DFT results

compound; space group; functional; direction-averaged hole mass mh (harmonic mean) [m₀]
monoclinic Cd2 Na2 S1 Se2; C2/m, monoclinic; r2SCAN; 0.573